Computed values

Task: estimate the r2SCAN+rVV10 shifted to the HSE06 gap result for Cs4Sm3TmSe8 (space group R-3m).
Answer: index of refraction at 589 nm for light polarized perpendicular to the c-axis 2.49 and refractive index nc at 589 nm 2.37